DFT results

[Boltzmann equation in r²SCAN] CsSrAsO₃ (space group #198), temperature: 300: average κ_L (r2SCAN, 300 K) = 0.65 W/m·K, lattice contribution to the thermal conductivity along the least conducting axis at 300 K, calculated by solving the BTE with the r²SCAN functional = 0.65 W/m·K, lattice thermal conductivity anisotropy ratio κ_max/κ_min at 300 K (BTE, r2SCAN) = 1.00, mean relative phonon linewidth at 300 K (BTE, r2SCAN) = 5.25 %, off-diagonal share of the lattice thermal conductivity at 300 K from r2SCAN Boltzmann transport = 27.90 %